Computed values

TiMoN (space group Pmn2_1)
functional: BEEF-vdW
cell volume per atom: 12 Å³/atom

ZrZnAl2 (space group P4/mmm)
functional: PBEsol
cell volume per atom: 16 Å³/atom